Calculated properties

HLE17 run on orthorhombic titanium vanadium molybdenum silicide Ti2VMoSi4 (#25) finished: density of states N(E) averaged over approximately E_F ± 0.2 eV = 0.667 states/eV per atom